Calculated properties

* TiSiC2 (#156), P_C center (site 6 of 6), substituted fraction x = 1/18: GGA-PBEsol substitution energy 0.44 eV
* ordered Sn0.25Si0.75 (#156), Sb_Sn center, substituted fraction x = 1/9: GGA-PBE substitution energy 0.45 eV